Calculated properties

monoclinic PdPtTe$_2$Se$_2$(010) surface (No. 14), 6.5 Å film by HSE06 (remark: doubtful: it includes the strain energy of another functional's geometry) => surface energy 0.07 J/m2
Hf2Zr3Rh3 (Immm), (100) surface, 8.5 Å film by PET-MAD-S 1.6 (machine-learned potential) => surface energy 2.29 J/m2
La5FeAg2 (Pbam), (100) surface, 9.1 Å film by vdW-DF3-opt2 (remark: doubtful: it includes the strain energy of another functional's geometry) => surface energy 0.78 J/m2
hexagonal Cu$_2$V(10$\bar{1}$0) surface (No. 191), 7.2 Å film by HSE06 (remark: doubtful: it includes the strain energy of another functional's geometry) => surface energy 2.35 J/m2
PdCuZnAl (F-43m), (110) surface, 4.2 Å film by PET-OMat-S (machine-learned potential) => surface energy 1.11 J/m2
tetragonal Pb$_2$SSe(110) surface (No. 141), 4.2 Å film by PBEsol => surface energy 0.26 J/m2
tetragonal NiFe$_2$As(100) surface (No. 139), 7.0 Å film by TM (remark: doubtful: it includes the strain energy of another functional's geometry) => surface energy 2.20 J/m2
monoclinic IrRb$_4$O$_4$(010) surface (No. 12), 12.9 Å film by LDA (remark: doubtful: it includes the strain energy of another functional's geometry) => surface energy 0.67 J/m2
trigonal Al$_2$ZnNi$_2$(0001) surface (No. 164), 9.7 Å film by LDA (remark: doubtful: it includes the strain energy of another functional's geometry) => surface energy 1.84 J/m2
hexagonal Co$_3$U$_2$Si(10$\bar{1}$0) surface (No. 194), 13.1 Å film by CHGNet 0.3.0 (machine-learned potential) => surface energy 1.32 J/m2
(100)-oriented NiMnCaP2 surface (I-4m2), 3.8 Å thick film by rMS-RPBEl (remark: doubtful: it includes the strain energy of another functional's geometry) => surface energy 1.13 J/m2
trigonal LaLi$_3$As$_2$(10$\bar{1}$0) surface (No. 164), 11.2 Å film by vdW-DF2 (remark: doubtful: it includes the strain energy of another functional's geometry) => surface energy 1.06 J/m2
orthorhombic Na$_2$CsH$_3$(100) surface (No. 71), 8.2 Å film by mBEEF (remark: doubtful: it includes the strain energy of another functional's geometry) => surface energy 0.26 J/m2
Nb5Mo4Fe (P4/mmm), (110) surface, 9.0 Å film by PBEsol => surface energy 2.74 J/m2
V2Ru3Ge2 (R3m), (11-20) surface, 10.4 Å film by PBEsol => surface energy 2.31 J/m2
orthorhombic Ca$_2$RbCl$_5$(100) surface (No. 71), 6.3 Å film by PET-OMAD-S+D3(BJ) (machine-learned potential) => surface energy 0.51 J/m2